Sr-La-Ag compound Sr2LaAg6 (P6/mmm), (10-10) surface plane, 14.2 Å thick layer by HSE → computed E_gap 0.00 eV
Ti-Pd-In compound TiPd2In (Fm-3m), (110) surface plane, 4.5 Å thick layer by r2SCAN+rVV10+SOC → average DOS within approximately ±0.2 eV of the Fermi level 0.982 states/eV per atom
Mg-La-Sn compound MgLa2Sn9 (P4/mmm), neutral point defect V_Sn (site 1 of 4), relative to the pure elements, supercell of 24 atoms by r²SCAN (remark: doubtful) → defect formation energy 0.18 eV
hafnium cobalt silicide (HfCoSi) (P4/nmm), (100) surface plane, 9.2 Å thick layer by HISS (remark: doubtful: it includes the strain energy of another functional's geometry) → surface energy γ 2.83 J m-2
Pb3SnS2Se2 (P4/mmm), (110) surface plane, 8.9 Å thick layer by LDA → conduction band minimum below the vacuum level 3.87 eV
hexagonal VB2 by HSE → average DOS within approximately ±0.4 eV of the Fermi level 0.297 states/eV per atom
Ba-Ca-Zn-Sn compound BaCaZn2Sn2 (P-3m1), (11-20) surface plane, 4.7 Å thick layer by HSE → IP 3.32 eV
samarium copper oxide (SmCuO2) (R-3m) by PBEsol+SOC → computed E_gap 0.00 eV
titanium nickel tin sulfide (TiNiSnS3), point defect As_Sn in a sheet, sublattice concentration 1/6 by r²SCAN → average DOS within approximately ±0.4 eV of the Fermi level 0.340 states/eV per atom
Mg-Au-Sn compound Mg2AuSn (P4/mmm) by GGA-PBEsol → average v_F 10.84 10⁵ m/s
Ti2NbIn (Fm-3m) by PET-OMAD-S (machine-learned potential) (remark: without LO-TO splitting) → highest Γ-point phonon frequency 236 cm-1
yttrium zinc nickel germanide (YZnNiGe2) (I-4m2) by GGA-PBEsol → average DOS within approximately ±0.2 eV of the Fermi level 0.224 states/eV per atom, isotropic shear modulus μ (Hill approximation) 56.72 GPa, E_VRH 145.9 GPa, c11 185.5 GPa, c12 64.55 GPa, c13 81.46 GPa
barium palladium silicide (BaPdSi3) (I4mm), (100) surface plane, 8.7 Å thick layer by r2SCAN+SOC → computed E_gap 0.00 eV
yttrium niobium vanadium selenide (Y2NbVSe8) (I-4) by r²SCAN → electron band mass 1.32 m_e
Cu2ZnSnSe3Te (Cm), point defect P_Te, sublattice concentration 1/4 by HSE → ΔE_sub 1.12 eV
Pd-Au compound Pd7Au2 (C2/m) by EAM (force field) → Debye temperature Θ_D from the average sound velocity 235.8 K
CrBr2 (P42/mnm), (001) surface, 9.4 Å film by r²SCAN → magnetic moment 1.33 μB per atom
plutonium ruthenium silicide (PuRu2Si2) (I4/mmm), point defect Sc_Pu, sublattice concentration 1/5 by GGA-PBEsol → average DOS within approximately ±0.4 eV of the Fermi level 1.506 states/eV per atom, near-E_F spin polarization 63.02 %, cell spin magnetic moment 20.13 Bohr magnetons, highest spin magnetic moment among all atomic sites 4.795 Bohr magnetons
Pt-Pd-In compound Pt12PdIn3 (P4/mmm) by GGA-PBEsol → average DOS within approximately ±0.4 eV of the Fermi level 0.824 states/eV per atom
Fe-Sn compound Fe3Sn (P63/mmc) by GGA-PBEsol → a-axis length 5.353 Å, c-axis lattice parameter 4.255 Å [experimental value: a = 5.458, c = 4.361 Å (Ni3Sn type (D0_19), X-ray diffraction)]
Hf-Pt-Zn compound Hf2Pt9Zn (P4/mmm), point defect Pd_Pt (site 2 of 4), sublattice concentration 1/18 by r²SCAN → ΔE_sub 0.26 eV
Ga3NP2 (Imm2), (010) surface, 5.5 Å film by r²SCAN → surface energy γ 1.06 J m-2
NaICl2 (P63/mmc) by PET-OMAD-S (machine-learned potential) → atomic volume 31.9 A^3/atom
platinum boride (Pt2B) (P63/mmc), point defect Ta_Pt, sublattice concentration 1/16 by HSEsol → average DOS within approximately ±0.4 eV of the Fermi level 0.359 states/eV per atom
Ti6In6P2N (C2/m) by r²SCAN → average DOS within approximately ±0.4 eV of the Fermi level 0.573 states/eV per atom, enthalpy of mixing ΔH_mix from the R-3m end members Ti2In2N and Ti2In2P 7.969 meV per atom
beryllium osmium silicide (BeOsSi) (I4mm) by PET-OMat-S+D3(BJ) (machine-learned potential) → isotropic shear modulus μ (Hill approximation) 186.9 GPa, E_VRH 452.1 GPa, c11 482.6 GPa, c12 132.6 GPa, c13 139.4 GPa, c33 549.1 GPa
titanium zirconium molybdenum selenide (Ti2ZrMoSe8), neutral point defect V_Ti in a sheet, 24-atom supercell by r²SCAN → thickness d from the bottommost to the topmost atom 3.225 Å, average outward movement of the atoms coordinating the defect site 0.108 Å, maximum displacement of a host atom from its unrelaxed position 0.308 Å
hafnium tungsten titanium silicide (HfW2TiSi4) (Pm), point defect Al_Si (site 1 of 4), sublattice concentration 1/16 by GGA-PBEsol → average DOS within approximately ±0.4 eV of the Fermi level 0.511 states/eV per atom
Zr-Nb-Rh compound Zr6NbRh5 (Immm) by PET-OMat-S (machine-learned potential) → isotropic shear modulus μ (Hill approximation) 33.50 GPa, E_VRH 93.72 GPa, Poisson's ratio (Hill) 0.399, polycrystalline P-wave velocity 4.754 km s⁻¹, transverse acoustic velocity v_T in polycrystalline form 1.951 km s⁻¹, Debye temperature Θ_D from the average sound velocity 250.1 K
Mg-Pd-Ag compound MgPd5Ag4 (P4/mmm) by PET-OMat-S (machine-learned potential) → formation energy -0.20 eV/atom
BaMnS2O8 (P321), neutral O vacancy (3-fold site), 36-atom cell, from the pure elements by GGA-PBEsol (remark: doubtful: the cells may differ in a second way, such as a distortion that only some of them made, so their differences needn't come from the stated change) → defect formation energy 2.73 eV
AgSbS2 (P2/c), (100) surface, 9.8 Å film by HSE → surface energy γ 0.09 J m-2